First-principles data

triclinic ICl3 (P-1), under 1.5 GPa pressure; DFT (LDA); orientationally averaged effective hole mass (harmonic average): 1.998 mₑ